{"compound": "MoB", "system": "(100) film, about 8 Å thick", "method": "vdW-DF3-opt2", "DOS near EF (about ±0.2 eV) [states/eV per atom]": 0.662}
{"compound": "In₃BN₄", "space_group": "P6₃mc", "system": "Ga at the B position (GaB), 16.7% Ga doping", "method": "HLE17", "computed largest eigenvalue gap in the neighborhood of the Fermi level [eV]": 0.546, "computed energy gap between occupied and unoccupied states [eV]": 0.546}
{"compound": "MgPtO3", "space_group": "R3c", "system": "(11-20) surface, 5.2 Å film", "method": "BEEF-vdW", "E_vac − E_VBM [eV]": 6.31}
{"compound": "V₂MoRu", "space_group": "P4/mmm", "system": "Ir at the Ru position (Ir_Ru), substitution level 1/8", "method": "r2SCAN+SOC", "DOS near EF (about ±0.4 eV) [states/eV per atom]": 0.662}
{"compound": "Au₃Ag₇Al", "space_group": "P3", "system": "neutral antisite Ag on the Au sublattice (AgAu), 33-site supercell", "method": "r2SCAN", "mean radial shift ⟨Δr⟩ of the defect's first neighbours (negative if inward) [Å]": 0.004, "max. displacement of host atoms [Å]": 0.051}
{"compound": "PdNi₂Ge₂", "space_group": "Pm", "system": "(010) slab, thickness t = 9.2 Å", "method": "PBEsol", "WF [eV]": 4.80}
{"compound": "Lu₃NiGa₂InGe₂", "space_group": "Amm2", "method": "r2SCAN", "theoretical density [g/cc]": 9.520, "mean nearest-neighbour distance [Å]": 2.681, "length of lattice vector a [Å]": 4.096, "unit-cell parameter b [Å]": 12.16, "unit-cell edge length c [Å]": 6.885, "average distance d_avg from Ge to the 12 nearest atoms [Å]": 2.965}
{"compound": "MgZn₆O₇", "space_group": "Imm2", "system": "neutral O vacancy (VO) (site 1 of 4), 28-site supercell", "method": "r2SCAN", "mean radial shift ⟨Δr⟩ of the defect's first neighbours (negative if inward) [Å]": -0.115, "max. displacement of host atoms [Å]": 0.269}
{"compound": "AgH₂SO₅", "space_group": "P1̄", "system": "neutral Ag vacancy (VAg) (site 2 of 2), 36-site supercell", "method": "SCAN+rVV10", "total spin moment per cell [μB]": 1, "max. atomic spin moment ms [μB]": 0.479}
{"compound": "SrYAuSe₃", "space_group": "P2₁/m", "system": "(010) slab, thickness t = 10.2 Å", "method": "HSE06", "computed band gap [eV]": 2.10}
{"compound": "Mn₂Co₂SiGe", "space_group": "P6̄m2", "system": "(112̄0) slab, thickness t = 6.0 Å", "method": "PBEsol", "DOS near EF (about ±0.2 eV) [states/eV per atom]": 0.938, "spin polarization near the Fermi level [%]": -10.02, "max. atomic spin moment ms [μB]": 2.735}
{"compound": "Hg₁₁BiTe₁₂", "space_group": "C2", "method": "HSE06", "computed largest eigenvalue gap in the neighborhood of the Fermi level [eV]": 0.319, "computed energy gap between occupied and unoccupied states [eV]": 0.000}
{"compound": "V₅Sn", "space_group": "Cmmm", "system": "(100) slab, thickness t = 6.5 Å", "method": "r2SCAN", "mean nearest-neighbour distance [Å]": 2.586, "slab thickness between the outermost nuclei [Å]": 4.660, "minimum distance between any two atoms [Å]": 2.527}
{"compound": "BaIrPdIn₂", "space_group": "Cmme", "system": "Cd at the In position (CdIn) (5-fold site), substitution level 1/12", "method": "PBEsol", "DOS near EF (about ±0.4 eV) [states/eV per atom]": 0.527}
{"compound": "Hf2Co4Ga3", "space_group": "C2/m", "method": "PBEsol", "length of lattice vector a [Å]": 7.343, "unit-cell parameter b [Å]": 4.292, "unit-cell edge length c [Å]": 7.866, "theoretical density [g/cc]": 10.88, "mean nearest-neighbour distance [Å]": 2.444, "lattice parameter β (conventional cell) [degrees]": 99.18}
{"compound": "Ca₂Li₈AsP₃", "space_group": "Pm", "method": "PET-OMat-S (machine-learned potential)", "polycrystalline transverse sound velocity [km s⁻¹]": 4.187, "elastic Debye temperature θD [K]": 533.7}
{"compound": "LiSrCrF₆", "space_group": "P312", "system": "neutral Sr interstitial (Srᵢ), 27-site supercell", "method": "MS-B86bl", "total spin moment per cell [μB]": 11, "max. atomic spin moment ms [μB]": 3.742}
{"compound": "NaLiTi₂Ir₂Sn₂", "space_group": "P4̄m2", "method": "HSE06", "median photon energy of the optical transitions [eV]": 4.049, "energy relative to the composition-weighted average of LiTiIrSn and NaTiIrSn in their F4̄3m forms [meV/atom]": 8.829}
{"compound": "TaNbO₅", "space_group": "C2", "method": "GW (G₀W₀@r2SCAN)", "computed largest eigenvalue gap in the neighborhood of the Fermi level [eV]": 4.202, "computed energy gap between occupied and unoccupied states [eV]": 4.202}
{"compound": "Hf₄Ta₄Ga₃Si", "space_group": "P2", "method": "PBEsol", "DOS near EF (about ±0.4 eV) [states/eV per atom]": 0.456, "G_VRH [GPa]": 109.6, "modulus of elasticity (Hill average) [GPa]": 270.6, "highest Gamma-point phonon wavenumber of the calculated cell [cm-1]": 361.0, "energy relative to the composition-weighted average of HfTaGa and HfTaSi in their Ima2 forms [meV/atom]": -5.739, "VRH Poisson's ratio": 0.234}
{"compound": "Mn2Fe3Al4", "system": "(10-10) film, about 14 Å thick (on the ordered crystal's own axes), with In for the outermost Al", "method": "r2SCAN", "remark": "doubtful", "computed band gap [eV]": 0.00}
{"compound": "Pd5CuAs", "space_group": "P4/mmm", "method": "AM05", "DOS near EF (about ±0.4 eV) [states/eV per atom]": 0.670}
{"compound": "Sn₂WMo₂S₁₀", "space_group": "Cm", "system": "2D form, thickness of 2 layers", "method": "HSE06+D3", "electron affinity [eV]": 5.25}
{"compound": "AgCuO2", "space_group": "P21/c", "system": "(010) surface, 4.9 Å film", "method": "PBEsol", "WF [eV]": 5.29}
{"compound": "Pt₅In₂", "space_group": "Cccm", "system": "(110) slab, thickness t = 11.9 Å", "method": "PBEsol", "surface energy per unit area [J/m^2]": 1.41}
{"compound": "Ru₂As₃P", "space_group": "Pm", "system": "Bi at the P position (BiP), substitution level 1/4", "method": "r2SCAN", "length of lattice vector a [Å]": 5.429, "unit-cell parameter b [Å]": 3.001, "unit-cell edge length c [Å]": 6.203, "doped-site bond distance d_avg, averaged over the 4 nearest neighbours [Å]": 2.624, "change in average atomic volume [%]": 3.470}
{"compound": "Cd₆HgTe₇", "space_group": "R3m", "system": "neutral Cd vacancy (VCd) (site 5 of 6), 42 atoms per supercell, pure elements as reference", "method": "rMS-RPBEl", "remark": "doubtful: it includes the strain energy of another functional's geometry", "E_form [eV]": 2.52}
{"compound": "La₂Pt₄SnSi₃", "space_group": "P4̄m2", "system": "neutral antisite Pt on the La sublattice (PtLa), 30-site supercell", "method": "PBEsol", "mean radial shift ⟨Δr⟩ of the defect's first neighbours (negative if inward) [Å]": -0.042, "max. displacement of host atoms [Å]": 0.141}
{"compound": "Sn₃Ge₂Se₁₀", "space_group": "P3̄m1", "system": "neutral antisite Ge on the Se sublattice (GeSe) (site 1 of 5), 45-site supercell", "method": "r2SCAN+rVV10", "remark": "doubtful: it relaxed to a cell whose proportions differ from the given one's by over 8%", "DOS near EF (about ±0.4 eV) [states/eV per atom]": 0.257}
{"compound": "InNbO₄", "space_group": "C2/m", "system": "(001) slab, thickness t = 13.3 Å", "method": "HISS", "electron affinity [eV]": 4.78}
{"compound": "V₃Mo", "space_group": "Cmcm", "system": "(001) slab, thickness t = 8.6 Å", "method": "r2SCAN", "DOS near EF (about ±0.2 eV) [states/eV per atom]": 1.142}
{"compound": "wolframite-type InVO4", "space_group": "P2/c", "system": "Te substituting for In, 1 in 4", "method": "DD-r2SCANH", "remark": "doubtful", "computed largest eigenvalue gap in the neighborhood of the Fermi level [eV]": 2.253}